| formula | symmetry | system | method | remark | result |
|---|---|---|---|---|---|
| HfZrTiNi₄As₄ | Pm | niobium-on-titanium substitution, substitution level 1/4 | GGA-PBEsol | - | DOS within ~0.4 eV of E_F 0.427 states/eV per atom |
| HfRhCuZn | F222 | - | r²SCAN | - | DOS within ~0.4 eV of E_F 0.465 states/eV per atom |
| Mn₂CoIn | F4̄3m | - | r2SCAN+rVV10 | doubtful | DOS within ~0.4 eV of E_F 0.438 states/eV per atom; spin polarization P close to the Fermi level 20.61 %; max. atomic spin moment m_s 3.842 μB |
| Fe₂Zr₃Si₄ | C2/m | titanium-on-zirconium substitution (13-fold site), substitution level 1/9 | SOGGA | - | DOS within ~0.4 eV of E_F 0.580 states/eV per atom |
| AgCu₁₉ | P1̄ | neutral copper vacancy (site 3 of 10), 40-site supercell | HSE12s | - | DOS within ~0.4 eV of E_F 0.219 states/eV per atom |
| Cu₃AlS₄ | I4̄2m | neutral copper vacancy (site 2 of 2), 40-site supercell | HSE | - | DOS within ~0.4 eV of E_F 0.535 states/eV per atom |
| Au₉CuIn₂ | P4/mmm | silver-on-gold substitution (site 4 of 4), substitution level 1/18 | GGA-PBEsol | - | DOS within ~0.4 eV of E_F 0.320 states/eV per atom |
| Hf3ZrNb2N6 | P-6m2 | neutral Nb-on-Hf antisite (site 2 of 2), 48-atom cell | HSE | - | DOS within ~0.4 eV of E_F 0.302 states/eV per atom |